Compound; Symmetry; System; Method; Remark; E_vac − E_VBM [eV]
ferroelectric orthorhombic ZrO2; -; (100) surface, 5.3-Å-thick slab; HSE06@PBE; -; 8.5
GeSb2S2Te2; R3m; sheet, 2 layers; rVV10; doubtful; 6.4
InSbTe3; R3m; sheet, 2L; revPBE+D3(BJ); doubtful; 5.0
SbAsI6; R3; sheet, 1 layer; DFT-LDA; -; 6.0